formula	functional	energy relative to the initial configuration [eV]
Al2O3: α-Al2O3 with 1 O and 1 H added, in charge state −1, structure 3e3e68	PBEsol	0.35